Calculated properties

With DFT-r2SCAN, we obtain for KBaMgGaSe4 [No. 82] a density ρ of 4.19 g/cm3 and an E_coh of 3.67 eV atom⁻¹.
Calculations on PaRuGe [No. 63] with DFT-r2SCAN yield a density ρ of 11.95 g/cm3, an energy above the convex hull of competing phases of 44 meV/atom, an E_coh of 6.17 eV atom⁻¹ and a DOS at E_F of 0.73 per eV per atom.
With DFT-r2SCAN, we obtain for MgRuSe4 [No. 14] a density ρ of 6.11 g/cm3, an energy above the convex hull of competing phases of 70 meV/atom and an E_coh of 3.71 eV atom⁻¹.
Calculations on InTaSe2 [No. 187] with DFT-r2SCAN yield a density ρ of 7.89 g/cm3, an energy above the convex hull of competing phases of -13 meV/atom, an E_coh of 4.60 eV atom⁻¹ and a DOS at E_F of 0.39 per eV per atom.
With DFT-r2SCAN, we obtain for Pd6ZnBi [No. 123] a density ρ of 11.95 g/cm3, an energy above the convex hull of competing phases of 19 meV/atom, an E_coh of 3.84 eV atom⁻¹ and a DOS at E_F of 0.73 per eV per atom.
With r2SCAN+rVV10, we obtain for BiMgCdAlTe2 [P3m1] a density ρ of 5.23 g/cm3.
With DFT-r2SCAN, we obtain for AgGaGeSiAs4 [I-4] a density ρ of 5.24 g/cm3, an energy above the convex hull of competing phases of 61 meV/atom and an E_coh of 3.33 eV atom⁻¹.
With DFT-r2SCAN, we obtain for Hg3In2 [I-43d] a density ρ of 9.92 g/cm3, an energy above the convex hull of competing phases of 85 meV/atom, an E_coh of 1.17 eV atom⁻¹ and a DOS at E_F of 0.44 per eV per atom.
With r2SCAN+U, we obtain for double perovskite Bi2NiMnO6 [No. 14] a density ρ of 8.99 g/cm3 and an energy above the convex hull of competing phases of 19 meV/atom.
Calculations on BaCaPCl [No. 160] with DFT-r2SCAN yield a density ρ of 3.33 g/cm3, an energy above the convex hull of competing phases of 43 meV/atom and an E_coh of 4.12 eV atom⁻¹.
Calculations on CuAg2Au3 [P4/mmm] with DFT-r2SCAN yield a density ρ of 14.67 g/cm3, an energy above the convex hull of competing phases of -1 meV/atom, an E_coh of 3.37 eV atom⁻¹ and a DOS at E_F of 0.27 per eV per atom.
With r2SCAN+rVV10, we obtain for rock-salt SnAs [Fm-3m] a density ρ of 6.85 g/cm3, an energy above the convex hull of competing phases of -8 meV/atom, an E_coh of 3.35 eV atom⁻¹ and a DOS at E_F of 0.30 per eV per atom.